DFT results

* Cu (#225), unsupported (111) film with a thickness of 1.86 nm, made, 9 atomic layers, with 9 O atoms/nm² adsorbed in an ordered layer on the top face, 300 K, current along [10-1], by projection on atomic spheres: r2SCAN meta-GGA (remark: magnetic here, unlike the bulk, perhaps spuriously; functionals differ widely on its moments) share of the ballistic conductance (layer 6 from the top) 11.1 %, share of the ballistic conductance (layer 7 from the top) 11.2 %, share of the ballistic conductance (layer 8 from the top) 10.9 %, share of the ballistic conductance (layer 9 from the top) 11.2 %